Calculations on gaseous InH(OiPr) (name: hydrido(isopropoxo)indium) with ωB97M-V//ωB97X-D3(BJ) yield an In-centred 5p character of the orbital holding the additional electron in the structurally relaxed anion of 42 %, an In-centred 5s character of the orbital holding the additional electron in the structurally relaxed anion of 30 %, a H-centred 1s character of the orbital holding the additional electron in the structurally relaxed anion of 21 % and an rms radius of the anion orbital holding the extra electron after geometry relaxation of 2.1 Å.
Calculations on the Si adatom on CrB-structured LuSi(010) with Lu termination (ideal cut, lowest-energy termination) with DFT (PBEsol) (remark: the same calculation in r2SCAN missed its lab check on pure metals' adatoms; this ideal face wouldn't be stable in equilibrium) yield a migration barrier parallel to [001] of 1.14 eV and a migration energy perpendicular to [001] of 1.97 eV.
Calculations on an O atom (bonded to 2 Ga and 1 Zn; 2.73 Å from the defect) at interstitial H (charge -1; as H on metal; nearest metals Ga at 1.5 Å, Zn at 1.7 Å, Ga at 2.9 Å, Ga at 3.3 Å and Ga at 3.4 Å) in amorphous In-Ga-Zn oxide (In:Ga:Zn = 1:4:1) with r2SCAN meta-GGA (remark: not checked against measurements; a learned potential made the glass; usually not the lowest form at this charge; without the cell's charged background, about 0.2 eV higher per unit of positive charge; with the core hole its sign may differ) yield an O 1s binding energy shift in the initial-state approximation, relative to the O mean in the pristine film of -0.45 eV and an O 1s binding energy shift in the initial-state approximation, relative to the same atom without the defect of -0.05 eV.
With RPBE ΔSCF on r²SCAN+rVV10 geometries, we obtain for an Al atom (in C2H6Al; bonded to 2 C, and to 3 Mo of the surface) of reacted AlMe2Cl (split into C2H6Al (on Mo) and Cl (on Mo)) on clean (110) surface of molybdenum (coverage 0.89 per nm²) (remark: not checked against measurements; other products may be lower) a vacuum-referenced Al 2p3/2 BE shift (adsorbate-free substrate's work function added) from the vapor-phase Me2AlCl value for Al with bonds to 2 C and Cl of -3.64 eV.
With LAK on r²SCAN geometries, we obtain for a Ga atom (bonded to 4 O; 3.40 Å from the defect) at interstitial H (charge -1; as H on metal; nearest metals Ga at 1.6 Å, In at 2.3 Å, Zn at 2.7 Å, Ga at 3.0 Å and Ga at 3.0 Å) in low-density amorphous structure of InGaZnO4 at 4.75 grams per cubic centimetre (remark: such values missed their lab check; a learned potential made the glass; usually not the lowest form at this charge; includes a lasting rearrangement of the glass) a NQCC C_Q for Ga-71 of 25.5 MHz.
Calculations on gaseous SbCl4 (name: antimony tetrachloride) with r²SCAN-D4//ωB97X-D3(BJ) (remark: not checked against measurements) yield a vertical ionization potential of 9.41 eV, an IP_ad of 8.37 eV, an EA_v of 3.42 eV, an adiabatic electron affinity of 4.33 eV and a vertical photodetachment energy of the anion of 4.77 eV.
Calculations on magnesium-doped HfO2 in the polar Pca2_1 phase, Mg on 3.12% of cation sites with compensating V_O on 1.56% of O sites (stress-free, one quasi-random Hf31MgO63 cell, single domain, axis 1 the long one and 3 along the polarization as counted from fluorite) with HSE06 hybrid DFT (remark: not checked against measurements) yield a C11 of 361 GPa, a C22 of 407 GPa, a C33 of 408 GPa, a C23 of 129 GPa, a C13 of 102 GPa and a C12 of 135 GPa.
With scalar-relativistic r²SCAN, we obtain for the isolated neutral Rb–Mo diatomic system (lowest electronic state found, spin-unrestricted) a ⟨S²⟩(R = 2.4 Å) of 8.91, a ⟨S²⟩(R = 2.6 Å) of 8.95, a ⟨S²⟩(R = 2.8 Å) of 8.98 and a ⟨S²⟩(R = 3 Å) of 9.01.
Calculations on the gas-phase dissociation ZrCl4(PMe3)⁺ → ZrCl4⁺ + PMe3 with ωB97M-V//ωB97X-D3(BJ) (remark: not checked against measurements) yield a fragmentation energy at 0 K of 3.86 eV.
Calculations on a P-on-O substitution (P_O) in beta-Ga2O3 (threefold (two tetrahedral Ga neighbors) O site, charge -1, P relaxed off the site) with r2SCAN meta-GGA yield a P–Ga distance for the 3 nearest Ga atoms among the neighbors of P and of its initial site of 2.17 Å and a longitudinal force constant between P and each of the 3 nearest Ga atoms neighboring it or its starting site of 14.0 eV/Å².
Calculations on gaseous Se(SiMe3)F⁺ (doublet, cation of: fluoro(trimethylsilyl)selenium) with ωB97X-D3(BJ) yield a Se–Si distance of 2.453 Å, a Se–F distance of 1.706 Å and a bond angle ∠(F–Se–Si) of 96 degrees.
Calculations on a F interstitial defect (F_i) in cubic Y2O3 with HSE06 hybrid DFT (remark: a lower state may be missing; a further charge may be stable; this method missed its lab check) yield a lowest stable charge state of -1 e.
Calculations on a surface Si atom (bonded to 3 Si, and to O of the adsorbate; 0.4 Å below the adsorbate-free surface's top heavy atom) beside intact adsorbed Si(OEt)4 on bare Si(100), with buckled dimers (p(2×2)) (coverage 0.85 per nm²) with r²SCAN on r²SCAN+rVV10 geometries (remark: at best metastable, as a reacted form is lower) yield a Si Bader charge (ground state) of 0.29 e and a Bader charge of Si with the core hole (hole charge included) of -0.48 e.
Calculations on the O-site N dopant in amorphous InGaZnO (In/Ga/Zn = 1/1/2) (at an O site originally bonded to Ga at 1.84 Å, Ga at 1.88 Å, Zn at 1.97 Å) with DD-PBE0 (remark: a learned potential made the glass; not checked against measurements, and a related check on crystals missed; a single hole may be bound too weakly; one site in one model; includes a lasting rearrangement of the glass) yield an effective correlation energy U of -0.14 eV.
Calculations on N on Si's site in zinc-blende SiGe in F-43m (an ordered alloy, net spin 1 μB at charge 0 and 0 μB at charge -1, in a metastable form at charge -1) with r²SCAN + one-dimensional multiphonon theory with HSE06 coupling (remark: the same atoms are lower as another defect; other routes probably dominate; such values missed their lab check badly, and real capture can be far faster) yield a direct non-radiative multiphonon capture cross-section for electrons at 300 K, defect initially in charge state 0 of 1.8e-16 cm².
With HSE06 on r²SCAN geometries, we obtain for La-doped InGaZnO4 (R3m, 25% of Zn sites substituted, 3.1×10²¹ cm⁻³) (crystal with Ga and Zn in separate layers, periodic array of neutral dopants, at the undoped r2SCAN lattice, no spin-orbit coupling) (remark: this method missed its lab check) an optical m* for n-type carriers of 0.623 m0 and an unscreened plasma frequency of 2.61 eV.
With DFT (PBEsol), we obtain for the Σ11 (332)[1-10] symmetric tilt grain boundary in fcc Rh (remark: the same calculation in r2SCAN missed its lab check) a GBE (grain boundary energy) of 1.312 J m⁻².
With r²SCAN+rVV10, we obtain for the tetragonal (P42/nmc) phase of HfO2 doped with Pr on 12.5% of cation sites, with 3.12% of the O sites vacant for charge compensation (stress-free, one quasi-random Hf28Pr4O62 cell) (remark: not checked against measurements; the tetragonal cell is distorted, and is tetragonal only on average; the cell is held, and may deform if free) a mean optical dielectric constant of 4.70.
With r²SCAN+rVV10, we obtain for TiO2 (rutile phase, 8-f.u. supercell, 5 Ti replaced with Ge) (one quasi-random cell, stress-free, space group Immm) (remark: not checked against measurements) an average Ge–ligand bond length of 1.899 Å, a shortest bond distance involving germanium of 1.872 Å, an effective coordination number (ECoN) of Ge of 6, a greatest distance of any Ge atom from its ideal site of 0.04 Å, an average Ti–ligand bond length of 1.940 Å and a shortest bond distance involving titanium of 1.912 Å.
With scalar-relativistic LDA, we obtain for an isolated pair of neutral He and Sb atoms (lowest electronic state found, relative to the separate atoms) (remark: not checked against measurements) an interatomic potential at 0.1 Å of 6845.9 eV, an interatomic potential at 0.125 Å of 4728.0 eV, an interatomic potential at 0.15 Å of 3448.1 eV, an interatomic potential at 0.2 Å of 2055.4 eV, an interatomic potential at 0.25 Å of 1329.2 eV and an interatomic potential at 0.3 Å of 890.5 eV.
With r2SCAN meta-GGA, we obtain for oxygen-doped wurtzite Al0.67Sc0.33N (12.5% of the anion sites) with 4.17% compensating cation vacancies (stress-free, one quasi-random Al30Sc16N42O6 cell) (remark: the same calculation in r2SCAN+rVV10 missed its lab check) a high-frequency dielectric constant perpendicular to the c axis of 4.71 and an ε∞ parallel to c of 4.85.
With RPBE//r²SCAN+rVV10, we obtain for the reaction O(surface) + Br2(g) → 2 Br(surface) + 1/2 O2(g) on surface obtained from bare a-HfO2 by exchanging 5.0 O per nm² for 2 Br apiece (1.20 nm² cell) (remark: not checked against measurements; a rebuilt layer, which a real surface needn't reach; one patch of a glass that a learned potential made) a mean energy change of the reaction on going from zero to this coverage of 0.81 eV.
With r2SCAN meta-GGA, we obtain for Cu segregated to the coincidence interface between Mo(110) and Ru(0001) (one solute atom per 1.05 nm², matched at 15:16 surface cells, rotated by 24.7°, Ru strained by 3% and 0.9%) (remark: this method missed its lab check; an idealized interface, with no sites tried inside the Ru) a Rice-Wang ΔW_sep per solute, solute retained on the cleaved Mo surface (< 0 embrittling) of -0.22 eV and a change in ideal work of separation per area, solute remaining on the Mo surface of -0.03 J m⁻².
With rev-vdW-DF2, we obtain for the reaction Ti(NH2)Br* → Ti(NH2)* + Br* on N/Ti-terminated TiN(100) (remark: this method missed its lab check; the top lies below the separated reactants or products) an activation energy from the adsorbed reactant of 1.43 eV.
With r²SCAN + harmonic transition-state theory, we obtain for oxygen atom at a regular site near the amorphous HfO2/amorphous In3GaZn2O8 interface (1.2 Å into the amorphous HfO2 from interface 2, total charge +1, reaction: O-H → H on another O, sought towards the channel's middle) (remark: one path at one site in one model; only H's modes are counted; no tunnelling; not checked against measurements) a deuterium kinetic isotope effect (kH/kD) on the forward rate constant at 125 °C of 3.7 and a deuterium kinetic isotope effect (kH/kD) on the forward rate constant at 400 °C of 2.3.
Calculations on a single P atom adsorbed on graphene with r²SCAN+rVV10 (remark: functionals disagree on its spin) yield a nearest-neighbor C distance at the lowest-energy site of 3.52 Å, a zad − z_top(clean) at the lowest-energy site of 3.41 Å, a QTAIM (Bader) charge at the minimum-energy site of 0.01 e and an unsigned Hirshfeld spin moment of the adatom in its ground-state adsorption site of 2.89 μ_B.
With r²SCAN on HSE06 geometries, we obtain for a Mg-on-Al substitution neighboring a H interstitial defect (Mg_Al–H_i) in α-Al2O3 (charge -1, spin 1/2, about C3 symmetry, nucleus: Al with 6 O at 1.86 to 1.98 Å, 3.66 Å from the atom with the most spin, mean of 3 alike) (remark: this charge is never the stable one; the isotropic part lacks core polarization) a ²⁷Al Fermi contact coupling A_iso of 5.75 MHz and an axial part b of the aluminum-27 hyperfine interaction (A∥ = A_iso + 2b) of 0.70 MHz.
With DFT-LDA, we obtain for wurtzite AlN alloyed with B at 4.17% of the cation sites ((0001) film at -3% biaxial strain, one quasi-random Al46B2N48 cell) (remark: the same calculation in r2SCAN+rVV10 missed its lab check) a high-frequency dielectric constant perpendicular to the c axis of 4.42 and an ε∞ parallel to c of 4.72.
With DD-PBE0, we obtain for self-trapped holes (peroxide, charge state +2) in amorphous In-Ga-O (In:Ga = 1:1) (on atoms within a few Å of an O site at the top of the valence band, originally bonded to In at 2.00 Å, In at 2.04 Å) (remark: a learned potential made the glass; not checked against measurements, and a related check on crystals missed; a single hole may be bound too weakly; one site in one model; includes a lasting rearrangement of the glass) an effective correlation energy U of -0.50 eV.
Calculations on F migration by the interstitial mechanism in OsAl in Pm-3m with RPBE on rescaled r²SCAN geometries (remark: not checked against measurements) yield an activation barrier for 3D migration neglecting zero-point vibrational energy of 0.41 eV and an Em for 3D diffusion (incl. r2SCAN ZPE) of 0.40 eV.
With harmonic transition-state theory on rev-vdW-DF2, we obtain for the dissociation step Mo(HF)(NH)F2(ad) → Mo(NH)F2(ad) + HF(ad) on β-Mo2N(001) with mixed Mo/N termination (remark: this method missed its lab check on barriers) a log10(kf/s⁻¹) at 200 °C of 9.3, a log10(kf/s⁻¹) at 300 °C of 10.1, a log10(kf/s⁻¹) at 400 °C of 10.6 and a log10(k_rev/s⁻¹) at 300 °C, per site at unit coverages of 5.5.
With HSE06 on r²SCAN geometries, we obtain for an O atom (bonded to 1 In, 2 Ga and 1 Zn at 1.99 to 2.25 Å) in a-InGaZnO (In:Ga:Zn = 3:1:2) (defect-free, quenched sample 7) (remark: such values missed their lab check; a learned potential made the glass; the sign means little, as η is near 1) a C_Q(¹⁷O) of -3.35 MHz.